Calculated properties

With GGA-PBEsol, we obtain for cubic NbCu₇ (space group Fm3̄m) (+1.6% biaxial strain in the (001) plane) (remark: doubtful) a net magnetization of 0.20 Bohr magnetons per atom.
With GGA-PBEsol, we obtain for orthorhombic Zr₂NbCo₂ (space group Immm) a lowest ω_opt(Γ) (< 0 if imaginary) of 118.9 cm-1.
In experiments on Y5Ga3 (P63/mcm), a = 8.567, c = 6.468 Å (Si3Mn5 type). With r²SCAN, we obtain for hexagonal Y₅Ga₃ (space group P6₃/mcm) an a-axis length of 8.610 Å, a lattice constant c of 6.578 Å, a mass density of 5.141 g/cm³ and a mean distance to the closest neighbouring atom of 3.027 Å.
With rev-vdW-DF2, we obtain for Pt3ZrTeSe7 (space group P3m1) (at 1.5 GPa) an atomic volume of 21.8 Å^3/atom.
With SevenNet-l3i5 (machine-learned potential), we obtain for rhombohedral ordered GeS₀.₂Se₀.₆Te₀.₂ (space group R3m) (remark: doubtful: it relaxed to a cell whose proportions differ from the given one's by over 8%; without LO-TO splitting) a highest phonon wavenumber at q = 0 (without LO–TO splitting) of 249 cm-1.
Calculations on cubic Er₃GaO (space group Pm3̄m) with GGA-PBEsol yield a D(E) averaged from about 0.2 eV below to about 0.2 eV above EF of 2.442 states/eV per atom, a degree of spin polarisation around EF of -92.72 % and a maximum spin magnetic moment on a single atom of 2.405 Bohr magnetons.
With PET-OMat-S+D3(BJ) (machine-learned potential), we obtain for monoclinic GaBr₂I (space group C2/m) (at 2 GPa) an atomic volume of 32.1 Å^3/atom.
Calculations on triclinic ordered AgZnAl₀.₅Ga₀.₅S₃ (space group P1) with HSE yield a mass density of 4.177 g/cm³, a mean distance to the closest neighbouring atom of 2.314 Å, an a-axis length of 6.762 Å, a lattice parameter b of 6.767 Å, a lattice constant c of 6.840 Å and a mean S-site bond distance (CN = 4) of 2.399 Å.
Calculations on triclinic CaLa₃Pd₂Si₂ (space group P1) with GGA-PBEsol yield an E_form of -0.71 eV/atom.
With rMS-RPBEl, we obtain for cubic Re₃Pt (space group Pm3̄m) a D(E) averaged from about 0.2 eV below to about 0.2 eV above EF of 0.857 states/eV per atom and a Fermi velocity averaged over the Fermi surface of 4.768 10⁵ m/s.
With DD-r2SCANH, we obtain for monoclinic C₂H₆Br₂SSe (space group P2₁/c) (at 1.5 GPa) a theoretical minimum vertical band gap of 4.083 eV.
Calculations on rhombohedral B₁₃C₂ with LAK yield a theoretical E_gap of 0.00 eV.
With GGA-PBEsol, we obtain for Fe3Ni7 (space group C2/m) a lowest ω_opt(Γ) (< 0 if imaginary) of 133.6 cm-1.
With r²SCAN, we obtain for Ti5CrMn6 (space group Immm) (on the lattice of V5CrMn6) a mean distance to the closest neighbouring atom of 2.427 Å and a mean Ti-site bond distance (CN = 8) of 2.473 Å.
Calculations on trigonal Mg₅ZnSe₃Te₃ (space group P3m1) with PET-MAD-S 1.6 (machine-learned potential) yield an atomic volume of 29.1 Å^3/atom.
Calculations on orthorhombic NbPd₂ (space group Immm) (+1% uniaxial strain along [100]) with r²SCAN yield an a-axis length of 2.860 Å, a lattice parameter b of 3.897 Å, a lattice constant c of 8.417 Å, a mass density of 10.83 g/cm³, a mean distance to the closest neighbouring atom of 2.792 Å and a minimum first-shell distance around Pd of 2.792 Å.